PBEsol run on Ga₂LaO₆Y (space group R32), at 15 GPa (remark: doubtful) finished: hole mass (harmonic mean over directions) = 1.610 m_e
r2SCAN run on CCsNS (space group Pnma), -0.5% biaxial strain in the (001) plane finished: hole mass (harmonic mean over directions) = 3.907 m_e